Computed values

We ran RS-DDH on RbZnInBr6 (space group P312) and found that its calculated band gap is 5.11 eV.
When Cu2 La1 Mg1 (space group No. 225) is calculated with r2SCAN+SOC, the density of states within about 0.2 eV of the Fermi level is 0.818 states/eV per atom and the mean Fermi velocity is 4.108 10⁵ m/s.
We ran B3LYP on SrNa6F8 (space group R-3) (on the lattice of SrAg6F8) and found that its calculated smallest direct gap is 7.564 eV.
When C1 Ga1 Nb1 Ti1 (space group No. 164) is calculated with PET-OMat-S (machine-learned potential), the elastic constant C44 is 112.1 GPa, the Poisson's ratio (Hill average) is 0.233, the longitudinal speed of sound in a polycrystal is 6.684 km/s, the transverse speed of sound in a polycrystal is 3.944 km/s and the elastic Debye temperature is 536.2 K.
When Cd1 Mg1 P4 Sn2 (space group No. 82) is calculated with r2SCAN meta-GGA, the elastic Debye temperature is 310.0 K.
When Ge1 Ir1 Pd1 (space group No. 186) is calculated with DFT (PBEsol), the energy of formation is -0.29 eV/atom.
When beta-SrCN2 (space group No. 166) (+5.4% shear strain between [11-20] and [0001]) is calculated with PET-MAD-S 1.6 (machine-learned potential), the energy relative to the unstrained cell is 0.658 meV/atom and the shear stress is 0.231 GPa.
When I4 In2 Sr1 (space group No. 12) (-1.6% biaxial strain in the (010) plane) is calculated with DFT-LDA, the calculated smallest direct gap is 2.302 eV.
We ran r2SCAN meta-GGA on Bi2 Cs1 Rb1 Zn2 (space group No. 164) and found that its volume is 37.8 Å³/atom.
When Ba1 Cl6 Ni1 (space group No. 166) is calculated with HSE06 hybrid DFT, the calculated smallest direct gap is 1.396 eV.
We ran r2SCAN-L on Ge1 Mg1 O8 P2 (space group No. 12) (-1% uniaxial strain along [001]) and found that its volume is 10.4 Å³/atom.
When Mo1 N2 W2 Zr1 (space group No. 38) is calculated with r2SCAN meta-GGA, the density is 12.22 g/cm³, the mean distance to the nearest neighbour is 2.058 Å, the lattice constant a is 2.979 Å, the lattice constant b is 7.009 Å, the lattice constant c is 7.586 Å and the mean distance from the Mo site to its 3 nearest neighbours is 2.106 Å.
When Cu1 N2 P1 (space group No. 122) (-0.8% biaxial strain in the (110) plane) is calculated with r2SCAN-L, the volume is 9.6 Å³/atom.
When B5 N3 P2 (space group No. 44) is calculated with DFT-LDA, the calculated band gap is 0.00 eV.
When Ge1 Mg1 O4 Zn1 (space group No. 36) is calculated with r2SCAN meta-GGA, the mean electron mass is 0.29 m_e.
When Lu4 S1 Se5 (space group No. 2) (on the lattice of Y4Se5S) is calculated with SCAN+rVV10 (remark: doubtful: the cell isn't fully relaxed), the calculated band gap is 1.79 eV.